DFT results

[r²SCAN+rVV10] β-Si3N4(0001) (NH2: 6.0/nm², NH: 6.0/nm²), reaction N-SiH2(NHtBu)* + N → N-SiH(NHtBu)* + NH (hydrogen abstraction by a radical; following N-H* + SiH2(NHtBu)2 → N-SiH2(NHtBu)* + tBuNH2; the grafted Si is bonded to one NH of the surface), 1.50 nm² cell: saddle-point distance R(N···H) of the bond formed in the reaction = 1.29 Å, TS bond length of the scissile Si-H bond = 1.79 Å, lower bound on the magnitude of the unstable-mode frequency at the transition state = 1266 cm^-1